Calculated properties

When a film of Mg2Ge(110) on Ca3PN(110) is calculated with r2SCAN+rVV10 with HSE06 band edges, the valence band offset Ev(Mg2Ge) − Ev(Ca3PN) is -0.380 eV and the conduction band offset Ec(Mg2Ge) − Ec(Ca3PN) is -1.58 eV.

When Co3Si5P [P-3m1] (species: O2, start: crystal) is calculated with DFT (r2SCAN), the first-step O2 uptake by mass is 21.4 %.

We ran r2SCAN+rVV10 with HSE06 band edges on Pt(111) deposited on hexagonal MoTe2(0001), lattice match 2 (remark: this method failed a lab check: a barrier's change between two metals on one substrate) and found that its n-type SBH is 0.554 eV and its p-type SBH is 0.654 eV. As measured, Pt on MoTe2 has a Schottky barrier for holes of 40 meV (exfoliated channel, flat-band condition, thermionic emission).

When NbSe2(0001) deposited on NbP(101) is calculated with r2SCAN+rVV10, the separation work is 1.21 J m-2, the shortest interatomic distance across the interface is 2.34 angstrom and the work function difference (NbSe2 minus NbP) is 1.22 eV.